First-principles data

[r2SCAN+rVV10] C12H16BN6NaS3 (No. 2): average Bader charge of Na = 0.88 e, average Bader charge of B = 2.19 e, average Bader charge of C = 0.44 e, average Bader charge of N = -1.41 e, average Bader charge of H = 0.04 e, average Bader charge of S = -0.18 e
[DFT-r2SCAN] ScY3P4 (No. 13): average Bader charge of Y = 1.85 e, average Bader charge of Sc = 1.75 e, average Bader charge of P = -1.82 e